Computed values

a-Si₁₈.₆Al₇.₈La₆.₃Sr₄.₅O₆₂.₈; r²SCAN (remark: a learned potential made the glass); static dielectric constant ε0 9.15
a-Hf₂₆.₂Al₄.₁Ti₃.₇O₆₆; r²SCAN (remark: a learned potential made the glass); static dielectric constant ε0 18.2
amorphous Al61Zr39 oxide; r²SCAN (remark: a learned potential made the glass); static dielectric constant ε0 14.5
amorphous Si₀.₆₃B₀.₁₉P₀.₁La₀.₀₈O₁.₉₁₅; r²SCAN (remark: a learned potential made the glass); static dielectric constant ε0 4.85
amorphous Si90B10 oxynitride with 25% N; r²SCAN (remark: a learned potential made the glass); static dielectric constant ε0 4.55
a-GeTeSe (atomic ratio Ge:Te:Se = 45:13:42); r²SCAN (remark: a learned potential made the glass); static dielectric constant ε0 17.6
amorphous Zn52In28Mg20 oxide; r²SCAN (remark: a learned potential made the glass); static dielectric constant ε0 12.2
amorphous Si58Al30La12 oxide; r²SCAN (remark: a learned potential made the glass); static dielectric constant ε0 6.51
a-Mg₁₇.₆Hf₁₂.₂Zr₉.₄O₆₀.₈; r²SCAN (remark: a learned potential made the glass); static dielectric constant ε0 17.5
a-Si₂₆.₅B₅.₈Li₄O₆₃.₇; r²SCAN (remark: a learned potential made the glass); static dielectric constant ε0 4.20
a-Ti₂₇.₅Sr₄.₅Ta₂.₄O₆₅.₆; r²SCAN (remark: a learned potential made the glass); static dielectric constant ε0 27.6
a-Hf–Al–O–N (22 at.% Hf, 16.6 at.% Al, 46 at.% O and 15.3 at.% N); r²SCAN (remark: a learned potential made the glass); static dielectric constant ε0 16.4